Relaxed structures from a DFT study of the reaction CH3CH2I* → CH2CH2I* + H* on Rh(111) precovered with 3.0 CH2CHCH2 per nm²

They can include metastable forms and reference structures, such as a clean host or a free molecule. Learned potentials proposed many of the starting structures, and made any amorphous part.

A slab (C9H15Rh64), relaxed in rev-vdW-DF2 with the first 32 atoms held:
88
Lattice="10.7803 0 0 -5.3901 9.336 0 0 0 25" pbc="T T F"
Rh 0 1.556 6
Rh 2.695 1.556 6
Rh 5.39 1.556 6
Rh 8.085 1.556 6
Rh -1.347 3.89 6
Rh 1.347 3.89 6
Rh 4.043 3.89 6
Rh 6.738 3.89 6
Rh -2.695 6.224 6
Rh 0 6.224 6
Rh 2.695 6.224 6
Rh 5.39 6.224 6
Rh -4.043 8.558 6
Rh -1.348 8.558 6
Rh 1.348 8.558 6
Rh 4.043 8.558 6
Rh 1.347 0.778 8.2
Rh 4.043 0.778 8.2
Rh 6.738 0.778 8.2
Rh 9.433 0.778 8.2
Rh 0 3.112 8.2
Rh 2.695 3.112 8.2
Rh 5.39 3.112 8.2
Rh 8.085 3.112 8.2
Rh -1.347 5.446 8.2
Rh 1.347 5.446 8.2
Rh 4.043 5.446 8.2
Rh 6.738 5.446 8.2
Rh -2.695 7.78 8.2
Rh 0 7.78 8.2
Rh 2.695 7.78 8.2
Rh 5.39 7.78 8.2
Rh 2.695 4.675 10.347
Rh 5.396 0.009 10.362
Rh 8.09 0.005 10.398
Rh 1.332 2.334 10.36
Rh 4.056 2.336 10.374
Rh 6.735 2.336 10.388
Rh 9.406 2.334 10.391
Rh -2.699 4.677 10.361
Rh -0.009 4.681 10.371
Rh 5.393 4.686 10.375
Rh -1.351 6.998 10.388
Rh 1.332 7.012 10.38
Rh 4.045 7.015 10.387
Rh 6.736 6.992 10.399
Rh -2.704 9.326 10.354
Rh 5.375 9.326 10.366
Rh 0.004 1.559 12.517
Rh 2.679 1.563 12.52
Rh -1.334 3.882 12.501
Rh 1.361 3.871 12.514
Rh 4.018 3.892 12.506
Rh 6.724 3.925 12.498
Rh 2.667 6.21 12.494
Rh -4.029 8.584 12.509
Rh -1.368 8.6 12.504
Rh 1.334 8.555 12.5
Rh 5.37 1.575 12.632
Rh -2.673 6.233 12.636
Rh 4.042 8.552 12.63
Rh 8.072 1.589 12.73
Rh 0.018 6.227 12.716
Rh 5.371 6.215 12.72
C 7.09 1.194 14.743
C 5.695 1.618 14.709
C -0.841 5.739 14.714
C -2.204 6.261 14.698
C 5.264 7.163 14.736
C 4.182 8.142 14.696
C 8.194 2.089 14.807
C 5.061 5.757 14.796
C 0.325 6.548 14.811
H -0.722 4.662 14.898
H 7.277 0.14 14.969
H 7.981 3.147 14.998
H 4.05 5.38 14.989
H -2.286 7.303 15.042
H 6.261 7.55 14.969
H 3.211 7.747 15.029
H 4.983 0.904 15.142
H 5.511 2.646 15.053
H 0.206 7.605 15.075
H 9.146 1.744 15.217
H 5.857 5.116 15.182
H -2.939 5.606 15.182
H 1.255 6.088 15.157
H 4.433 9.099 15.17
